* CrRhGa2 (Fm-3m): DFT (r2SCAN) optical absorption per unit volume of a small spherical particle in water between 400 and 700 nm 15 μm²/μm³, optical absorption per unit volume of a small spherical particle in water between 700 and 1350 nm 6.8 μm²/μm³
* Y6Te2Se (C2/m): r2SCAN+rVV10 optical absorption per unit volume of a small spherical particle in water between 400 and 700 nm 23 μm²/μm³, optical absorption per unit volume of a small spherical particle in water between 700 and 1350 nm 7.3 μm²/μm³
* Sr2Rh3PdSn4 (P-4m2): DFT (r2SCAN) optical absorption per unit volume of a small spherical particle in water between 400 and 700 nm 32 μm²/μm³, optical absorption per unit volume of a small spherical particle in water between 700 and 1350 nm 5.9 μm²/μm³
* SrMgPd4Sb2 (R-3m): DFT (r2SCAN) optical absorption per unit volume of a small spherical particle in water between 400 and 700 nm 27 μm²/μm³, optical absorption per unit volume of a small spherical particle in water between 700 and 1350 nm 6.1 μm²/μm³
* La2AlSn2 (C2/m): DFT (r2SCAN) optical absorption per unit volume of a small spherical particle in water between 400 and 700 nm 14 μm²/μm³, optical absorption per unit volume of a small spherical particle in water between 700 and 1350 nm 5.2 μm²/μm³
* Mg3Ag4In (R-3m): DFT (r2SCAN) optical absorption per unit volume of a small spherical particle in water between 400 and 700 nm 11 μm²/μm³, optical absorption per unit volume of a small spherical particle in water between 700 and 1350 nm 5.1 μm²/μm³
* Ni5PdP2 (Immm): DFT (r2SCAN) optical absorption per unit volume of a small spherical particle in water between 400 and 700 nm 16 μm²/μm³, optical absorption per unit volume of a small spherical particle in water between 700 and 1350 nm 5.6 μm²/μm³
* LiDyGe (P-62m): DFT (r2SCAN) optical absorption per unit volume of a small spherical particle in water between 400 and 700 nm 12 μm²/μm³, optical absorption per unit volume of a small spherical particle in water between 700 and 1350 nm 3.2 μm²/μm³
* La3Zn2Al (P-3m1): DFT (r2SCAN) optical absorption per unit volume of a small spherical particle in water between 400 and 700 nm 17 μm²/μm³, optical absorption per unit volume of a small spherical particle in water between 700 and 1350 nm 4.3 μm²/μm³
* Nb2VB2 (P4/mbm): DFT (r2SCAN) optical absorption per unit volume of a small spherical particle in water between 400 and 700 nm 12 μm²/μm³, optical absorption per unit volume of a small spherical particle in water between 700 and 1350 nm 4.5 μm²/μm³
* La2YS3 (P-3m1): DFT (r2SCAN) optical absorption per unit volume of a small spherical particle in water between 400 and 700 nm 54 μm²/μm³, optical absorption per unit volume of a small spherical particle in water between 700 and 1350 nm 6.9 μm²/μm³
* silver tin diselenide (R-3m): DFT (r2SCAN) optical absorption per unit volume of a small spherical particle in water between 400 and 700 nm 12 μm²/μm³, optical absorption per unit volume of a small spherical particle in water between 700 and 1350 nm 9.1 μm²/μm³
* HgMnSe2 (R-3m): r2SCAN+rVV10 optical absorption per unit volume of a small spherical particle in water between 400 and 700 nm 16 μm²/μm³, optical absorption per unit volume of a small spherical particle in water between 700 and 1350 nm 5.6 μm²/μm³
* La3Au4Sn2 (C2/m): DFT (r2SCAN) optical absorption per unit volume of a small spherical particle in water between 400 and 700 nm 19 μm²/μm³, optical absorption per unit volume of a small spherical particle in water between 700 and 1350 nm 5.3 μm²/μm³
* YMg2Au2Ga2 (R-3m): DFT (r2SCAN) optical absorption per unit volume of a small spherical particle in water between 400 and 700 nm 22 μm²/μm³, optical absorption per unit volume of a small spherical particle in water between 700 and 1350 nm 7.5 μm²/μm³
* Ti6Al2N (I4/mmm): DFT (r2SCAN) optical absorption per unit volume of a small spherical particle in water between 400 and 700 nm 14 μm²/μm³, optical absorption per unit volume of a small spherical particle in water between 700 and 1350 nm 5.8 μm²/μm³
* CuAgIn2 (Imm2): DFT (r2SCAN) optical absorption per unit volume of a small spherical particle in water between 400 and 700 nm 10 μm²/μm³, optical absorption per unit volume of a small spherical particle in water between 700 and 1350 nm 2.8 μm²/μm³
* Ba2Ir3AuSn4 (P-4m2): DFT (r2SCAN) optical absorption per unit volume of a small spherical particle in water between 400 and 700 nm 27 μm²/μm³, optical absorption per unit volume of a small spherical particle in water between 700 and 1350 nm 6.1 μm²/μm³
* Th4Sb3N4 (Amm2): DFT (r2SCAN) optical absorption per unit volume of a small spherical particle in water between 400 and 700 nm 8.5 μm²/μm³, optical absorption per unit volume of a small spherical particle in water between 700 and 1350 nm 8.9 μm²/μm³
* MgPd9Al2 (P4/mmm): DFT (r2SCAN) optical absorption per unit volume of a small spherical particle in water between 400 and 700 nm 15 μm²/μm³, optical absorption per unit volume of a small spherical particle in water between 700 and 1350 nm 5.4 μm²/μm³
* Rh3PtGa4 (I4/mmm): DFT (r2SCAN) optical absorption per unit volume of a small spherical particle in water between 400 and 700 nm 18 μm²/μm³, optical absorption per unit volume of a small spherical particle in water between 700 and 1350 nm 7.8 μm²/μm³
* LuPtSn (P-62m): DFT (r2SCAN) optical absorption per unit volume of a small spherical particle in water between 400 and 700 nm 13 μm²/μm³, optical absorption per unit volume of a small spherical particle in water between 700 and 1350 nm 3.0 μm²/μm³
* WNi4Ir (F-43m): DFT (r2SCAN) optical absorption per unit volume of a small spherical particle in water between 400 and 700 nm 9.6 μm²/μm³, optical absorption per unit volume of a small spherical particle in water between 700 and 1350 nm 2.5 μm²/μm³
* Mg6PdIn2 (P-62m): DFT (r2SCAN) optical absorption per unit volume of a small spherical particle in water between 400 and 700 nm 9.6 μm²/μm³, optical absorption per unit volume of a small spherical particle in water between 700 and 1350 nm 2.7 μm²/μm³
* WRh2Pd (Pmmn): DFT (r2SCAN) optical absorption per unit volume of a small spherical particle in water between 400 and 700 nm 6.4 μm²/μm³, optical absorption per unit volume of a small spherical particle in water between 700 and 1350 nm 3.1 μm²/μm³
* La4AsP2Te (P2/m): r2SCAN+rVV10 optical absorption per unit volume of a small spherical particle in water between 400 and 700 nm 9.5 μm²/μm³, optical absorption per unit volume of a small spherical particle in water between 700 and 1350 nm 5.0 μm²/μm³
* Ca2Ni4GeP3 (P-4m2): DFT (r2SCAN) optical absorption per unit volume of a small spherical particle in water between 400 and 700 nm 27 μm²/μm³, optical absorption per unit volume of a small spherical particle in water between 700 and 1350 nm 7.4 μm²/μm³
* AuCu3-type YbPd3: DFT (r2SCAN) optical absorption per unit volume of a small spherical particle in water between 400 and 700 nm 12 μm²/μm³, optical absorption per unit volume of a small spherical particle in water between 700 and 1350 nm 7.8 μm²/μm³
* AcMg2Au (Cmcm): DFT (r2SCAN) optical absorption per unit volume of a small spherical particle in water between 400 and 700 nm 17 μm²/μm³, optical absorption per unit volume of a small spherical particle in water between 700 and 1350 nm 5.0 μm²/μm³
* AuGeAs2 (I-42d): DFT (r2SCAN) optical absorption per unit volume of a small spherical particle in water between 400 and 700 nm 16 μm²/μm³, optical absorption per unit volume of a small spherical particle in water between 700 and 1350 nm 8.0 μm²/μm³
* Mg2ZrZn (P4mm): DFT (r2SCAN) optical absorption per unit volume of a small spherical particle in water between 400 and 700 nm 11 μm²/μm³, optical absorption per unit volume of a small spherical particle in water between 700 and 1350 nm 4.9 μm²/μm³
* IrPd3Sn4 (Pm): DFT (r2SCAN) optical absorption per unit volume of a small spherical particle in water between 400 and 700 nm 14 μm²/μm³, optical absorption per unit volume of a small spherical particle in water between 700 and 1350 nm 5.0 μm²/μm³